First-principles data

Crystal & Space group & Case & Functional & Result \\
\hline
Pd5InSe & P4/mmm & Sn substituting for In, 1 in 4 & SG4 & substitutional energy -0.08 eV \\
TiIrCuAl intermetallic & #216 & (110) face, thickness t = 8.5 Å & PET-OMAD-S (machine-learned potential) & surface energy σ 1.81 J/m^2 \\